When Rb<sub>2</sub>Na<sub>2</sub>Se<sub>3</sub>S<sub>3</sub> (#8) is calculated with PBE+D3(BJ), the hole effective mass m<sub>h</sub>* harmonically averaged over directions is 1.660 m_e.
When zircon-type ScPO4 (I41/amd) (+1.5% uniaxial strain along [110]) is calculated with PBEsol, the calculated minimum direct energy gap is 4.910 eV.
We ran PBE0@PBE on Al<sub>4</sub>Se<sub>3</sub>S (#156) and found that its calculated minimum direct energy gap is 3.764 eV.
We ran MACE-MPA-0 (machine-learned potential) on TaNb<sub>2</sub>N<sub>3</sub> (#38) (ε_[010] = +3%, uniaxial) and found that its volume is 11.1 Å³/atom.
We ran MACE-MPA-0 (machine-learned potential) on WTa5Cr2N8 (C2/m) and found that its minimum optical phonon frequency ω<sub>min</sub> at the Γ point (imaginary modes negative) is 63.91 cm-1.
When SrMgBr<sub>4</sub> (#166) is calculated with PET-MAD-S 1.6 (machine-learned potential), the C<sub>11</sub> is 30.45 GPa, the C<sub>12</sub> is 34.68 GPa, the C<sub>13</sub> is 28.33 GPa, the C<sub>33</sub> is 42.83 GPa and the C<sub>44</sub> is 20.69 GPa.
When LiScNiF<sub>6</sub> (#150) is calculated with r2SCAN, the magnetization M is 0.22 μB per atom.
When CoMoGe<sub>2</sub> (#4) (ε_[010] = +1%, uniaxial) is calculated with PET-OMAD-S (machine-learned potential), the strain energy is 0.925 meV per atom and the longitudinal stress in uniaxial tension (+) or compression (−) is 2.237 GPa.